Calculated properties

| Formula | Method | Density of states within about 0.2 eV of the Fermi energy [states/eV per atom] | Fermi velocity averaged over the Fermi surface [10⁵ m/s] |
|---|---|---|---|
| fluorite-type cobalt disilicide | PBEsol | 0.339 | 7.551 |